Simulation summary

Within PBE+D3(BJ), ordered W0.75Mo0.25Se2 (#25) (at 1.5 GPa) (remark: doubtful) is found to have an electron band mass of 0.68 m₀.

Within PBE, ordered Hf0.5Zr0.5O2 (#7) (at 8 GPa) is found to have an electron band mass of 1.70 m₀.

cubic perovskite cesium magnesium fluoride (cell parameters taken from RbMgF3) was studied in PBE+D3(BJ), where its electron band mass equals 0.43 m₀.

Within r²SCAN+D3(BJ), Al1 As2 Ga2 P1 (#119) (-3.6% (100) biaxial strain, out-of-plane dimension fixed) is found to have an electron band mass of 0.34 m₀.

Ba1 O6 Pb1 Zr2 (#25) was studied in LDA, where its electron band mass equals 0.67 m₀.

C7 Ge1 Si6 (#160) was studied in PBE, where its electron band mass equals 0.45 m₀.

Mg4 Nb1 O8 Y1 (#82) was studied in LDA, where its electron band mass equals 0.52 m₀.

Within PBEsol, Ag1 O1 Rb1 (#139) (-1% biaxial strain parallel to (001)) is found to have an electron band mass of 0.49 m₀.